Calculated properties

## barium hafnium sulfide Ba5Hf4S13 [I4/mmm, No. 139], (001) face, S termination above Ba, from the bulk band edges
DFT-HSE06 results
electron affinity: 3.20 eV

## AlH2P3O10·2H2O(100) surface [P2/c, No. 13], H termination above a half-occupied layer of O, H, H, a half-occupied layer of O and P, from the bulk band edges
DFT-HSE06 results
electron affinity: 0.10 eV

## barium platinum oxide Ba2PtO3 [Immm, No. 71], (110) face, O termination above Ba2PtO2, from the bulk band edges
DFT-r2SCAN results
electron affinity: 3.51 eV

## CaNaAsO4(100) surface [Pnma, No. 62], Ca termination above 2 O, from the bulk band edges
DFT-r2SCAN results
electron affinity: 0.78 eV

## cadmium(II) selenide(10-10) surface [P6_3mc, No. 186], CdSe termination above Cd2Se2, from the bulk band edges
DFT-HSE06 results
electron affinity: 4.84 eV
measured: CdSe (wurtzite, P63mc): electron affinity 4.95 eV (300 K)

## InSbSe3 [Pnma], (103) surface, ending in Se over Sb, Se, 2 Se, Se, InSe and Sb, from the bulk band edges
DFT-HSE06 results
electron affinity: 4.03 eV

## La4Zr3O12 [P-1], (031) surface, ending in La4Zr3O12 over La4Zr3O12, from the bulk band edges
DFT-HSE06 results
electron affinity: 0.50 eV

## neodymium rhenium oxide Nd3ReO7 [Cmcm, No. 63], (110) face, O termination above O and Nd, from the bulk band edges
DFT-HSE06 results
remark: 4f levels left out
electron affinity: 1.61 eV

## NiS6F2 [C2/m], (111) surface, ending in S over S, S (out of SF), S (out of SF) and S, from the bulk band edges
r²SCAN+rVV10 results
electron affinity: 4.09 eV

## silver(I) triflate(11-20) surface [R-3, No. 148], a half-occupied layer of Ag2C2S2 termination above F, from the bulk band edges
DFT-HSE06 results
electron affinity: 2.95 eV

## alpha-SnF2 [C2/c], (10-1) surface, ending in F over Sn, from the bulk band edges
DFT-r2SCAN results
electron affinity: 2.13 eV

## dibarium germanate(011) surface [P2_1/c, No. 14], 2 O termination above Ba, from the bulk band edges
DFT-HSE06 results
electron affinity: 0.14 eV

## copper gold gallium oxide CuAuGa2O4 [P-6m2, No. 187], (11-20) face, CuAuGa2O4 termination above CuAuGa2O4, from the bulk band edges
DFT-HSE06 results
electron affinity: 3.62 eV

## PtSi3P2(20-3) surface [P1, No. 1], SiP termination above PtSi2P, from the bulk band edges
DFT-HSE06 results
electron affinity: 4.32 eV

## MgCdTe2 [Pmn21], (110) surface, ending in MgCdTe2 over MgCdTe2, from the bulk band edges
DFT-HSE06 results
electron affinity: 3.70 eV

## H-type La2Si2O7 [P-1], (010) surface, ending in O over SiO, from the bulk band edges
DFT-r2SCAN results
electron affinity: 1.80 eV